First-principles data

* tetragonal Al<sub>2</sub>SnTe [I-42d]: AFQMC on cohesion (with the RPA's size correction) atomisation energy per atom calculated with AFQMC 3.43 eV/atom, correlation share of E<sub>coh</sub> 42.9 %
* tetragonal copper magnesium tin sulfide [I-42m]: AFQMC on cohesion (with the RPA's size correction) atomisation energy per atom calculated with AFQMC 3.81 eV/atom, correlation share of E<sub>coh</sub> 44 %
* monoclinic AgAsO<sub>2</sub> [C2]: AFQMC on cohesion (with the RPA's size correction) atomisation energy per atom calculated with AFQMC 3.748 eV/atom, correlation share of E<sub>coh</sub> 57 %
* rhombohedral MgPtO<sub>3</sub> [R-3]: AFQMC on cohesion (with the RPA's size correction) atomisation energy per atom calculated with AFQMC 4.697 eV/atom, correlation share of E<sub>coh</sub> 51 %
* zincblende silver(I) iodide: AFQMC on cohesion (with the RPA's size correction) atomisation energy per atom calculated with AFQMC 2.487 eV/atom, correlation share of E<sub>coh</sub> 44 %; vs observed: AgI (phase not stated): cohesive energy = 109 kcal/mol
* wurtzite-derived Mg<sub>2</sub>PN<sub>3</sub>: AFQMC on cohesion (with the RPA's size correction) atomisation energy per atom calculated with AFQMC 4.654 eV/atom, correlation share of E<sub>coh</sub> 43 %
* rhombohedral potassium metaantimonate [R-3]: AFQMC on cohesion (with the RPA's size correction) atomisation energy per atom calculated with AFQMC 4.141 eV/atom, correlation share of E<sub>coh</sub> 51 %
* chalcopyrite BeGeP<sub>2</sub>: AFQMC on cohesion (with the RPA's size correction) atomisation energy per atom calculated with AFQMC 4.01 eV/atom, correlation share of E<sub>coh</sub> 43 %
* trigonal Li<sub>2</sub>BaSe<sub>2</sub> [P-3m1]: AFQMC on cohesion (with the RPA's size correction) atomisation energy per atom calculated with AFQMC 3.872 eV/atom, correlation share of E<sub>coh</sub> 29 %
* layered lithium niobite: AFQMC on cohesion (with the RPA's size correction) atomisation energy per atom calculated with AFQMC 6.20 eV/atom, correlation share of E<sub>coh</sub> 45 %
* monoclinic Mg<sub>2</sub>GeSiN<sub>4</sub> [Pc]: AFQMC on cohesion (with the RPA's size correction) atomisation energy per atom calculated with AFQMC 4.978 eV/atom, correlation share of E<sub>coh</sub> 40 %
* α-quartz BeF2 [P3121]: AFQMC on cohesion (with the RPA's size correction) atomisation energy per atom calculated with AFQMC 5.26 eV/atom, correlation share of E<sub>coh</sub> 19 %; vs observed: BeF2 (phase not stated): cohesive energy = 1502 kJ/mol (atomization energy of the solid, per formula unit)